DFT results

r2SCAN gives orthorhombic Be6SiO8 [#31] a computed band gap of 7.33 eV.
r2SCAN+rVV10 gives the (321) surface of InTe3 [Im-3m] a surface energy of 0.36 J/m2.
r2SCAN predicts that monoclinic YBeSiN3 [#9] has a formation energy of -1.50 eV/atom.
time-dependent r2SCAN predicts that orthorhombic MgIrB4 [#55] has a main peak of electron energy loss by TDDFT of 22.8 eV.
r2SCAN predicts that tetragonal La4Se4I [#87] has a volume of 32.6 Å³/atom.
r2SCAN predicts that the (21-30) hexagonal LaS surface [#194] has a surface energy of 0.91 J/m2.
PBEsol predicts that Ba3Al6Si2O16 [C2] has a formation energy of -3.04 eV/atom.
r2SCAN gives monoclinic Cu2B2Se3S [#5] a lattice thermal conductivity along a at 300 K by the Boltzmann equation in r2SCAN of 7.53 W/(m K), a lattice thermal conductivity along b at 300 K by the Boltzmann equation in r2SCAN of 6.82 W/(m K), a lattice thermal conductivity along c at 300 K by the Boltzmann equation in r2SCAN of 6.85 W/(m K), a free path beyond which half of the heat is carried at 300 K by the Boltzmann equation in r2SCAN of 126.6 nm, a mean lattice thermal conductivity with one isotope of each element at 300 K by the Boltzmann equation in r2SCAN of 7.20 W/(m K) and a share of the heat-carrying phonons' scattering that is by four-phonon collisions at 300 K by the Boltzmann equation in r2SCAN of 6.0 %.
r2SCAN+rVV10 gives MgAl2SiN4 [I-42m] a density of 3.23 g/cm³, an energy above competing phases of 42 meV/atom and a cohesive energy of 5.68 eV/atom.
r2SCAN predicts that tetragonal LaThBiTe [#129] has a density of 9.52 g/cm³, an energy above competing phases of 138 meV/atom, a cohesive energy of 4.77 eV/atom and a states at Fermi level of 0.48 per eV per atom.
a learned potential, on a structure that the potential relaxed and DFT didn't predicts that trigonal LiV2N3 [#164] has a volume by a learned potential, on a structure that it relaxed and DFT didn't of 8.69 Å³ per atom, a formation energy by a learned potential, on a structure that it relaxed and DFT didn't of -0.867 eV per atom and an energy above rivals by a learned potential, on a structure that it relaxed and DFT didn't of 123 meV per atom.
r2SCAN gives TlLaO3 [P63cm] a static dielectric constant of 15.7.
r2SCAN gives tetragonal Sr2BeSi2O7 [#113] an electronic permittivity of 2.82, a lowest optical vibration at Γ of 76 cm⁻¹ and a highest vibration at Γ, with the longitudinal shift of 1094 cm⁻¹.
r2SCAN+rVV10 predicts that cubic PoTe [#225] has a formation energy of 0.02 eV/atom.
r2SCAN+rVV10 gives triclinic In3Se4 [#1] a density of 5.79 g/cm³, an energy above competing phases of 4 meV/atom and a cohesive energy of 3.34 eV/atom.
r2SCAN+rVV10 predicts that cubic Li3P [#225] has a shear modulus of 41 GPa and a Young's modulus of 96 GPa.
r2SCAN predicts that monoclinic HfP2O6 [#4] has a density of 4.36 g/cm³, an energy above competing phases of 80 meV/atom and a cohesive energy of 6.10 eV/atom.
HSE06 gives orthorhombic FeRu3Si6 [#60] a computed band gap of 1.30 eV.
r2SCAN predicts that tetragonal CsCo2S2 [#139] has a volume of 20.8 Å³/atom.
Boltzmann equation in r2SCAN+U gives trigonal CuBe2AlO4 [#164] (temperature: 300) a mean lattice thermal conductivity in r2SCAN+U at 300 K of 84.9 W/(m K), a lattice thermal conductivity in its worst direction at 300 K by the Boltzmann equation in r2SCAN+U of 51.14 W/(m K), a ratio of the best direction's lattice thermal conductivity to the worst's at 300 K by the Boltzmann equation in r2SCAN+U of 1.99, a mean width of the phonons, as a share of their frequency, at 300 K by the Boltzmann equation in r2SCAN+U of 0.56 % and a share of the lattice thermal conductivity that is tunnelling between modes at 300 K by the Boltzmann equation in r2SCAN+U of 0.38 %.
HSE06 predicts that 2H-SnS2 [P-3m1] (wavelength: 662) has a refractive index at 662 nm on HSE06's bands of 2.76 and a birefringence at 662 nm on HSE06's bands of 0.070.
HSE06 predicts that cubic BeThO3 [#221] has a computed band gap of 3.99 eV.
a calculation of effective masses (r2SCAN on HSE06's structure, without spin-orbit coupling) predicts that cubic PbMgSc4S8 [#216] has a mean hole mass of 0.76 mₑ, a hole mass in the lightest direction of 0.76 mₑ, a hole mass in the heaviest direction of 0.76 mₑ, a density-of-states mass of the holes of 2.58 mₑ, a holes' distance to the next band at their edge of 1.85 eV and a holes' least distance to the next band, among the states near their edge of 1.56 eV.
r2SCAN gives Hf19N18 [R-3] (wavelength: 633, thickness: 10) a least plasma energy over polarisations of 4.23 eV, a ratio of the second-greatest to the greatest of the three principal plasma energies of 1, a reflectance at 633 nm of 83 %, a plasmonic quality −ε1/ε2 at 633 nm of 2.04, a lightness L* of 92 and a redness a* of -2.